DFT results

The band of the antisymmetric C-H stretch of CH2 bonded to C and O (one mode per cell) at the reacting site after the step O-H* + SiMe3(OEt) → O-SiMe2(OEt)* + CH4 on hydroxylated (101) face of α-cristobalite SiO2 with 4.9 OH nm⁻² present as single silanols (1.6 nm² cell) was studied in rev-vdW-DF2 (remark: such values missed their lab check in r2SCAN+rVV10; the product may have lower forms), where its harmonic wavenumber equals 2956 cm-1.